Simulation summary

Task: estimate the LDA result for Nb$_{4}$Ir$_{3}$Rh (Pmmm).
Answer: density of states within about 0.2 eV of the Fermi level 0.825 states/eV per atom